Hf4C3N [Pm-3m], Sn replacing Hf (next to 4 C and 2 N), substituted fraction x = 1/16 by PBEsol -> density of states within about 0.4 eV of the Fermi level 0.205 states/eV per atom
HfTi2CN2 [P-3m1], Mo replacing Ti, substituted fraction x = 1/8 by LDA -> density of states within about 0.4 eV of the Fermi level 0.303 states/eV per atom